DFT results

Task: estimate the PBEsol result for CsIrS2 in R3m, no. 160.
Answer: calculated energy gap 1.25 eV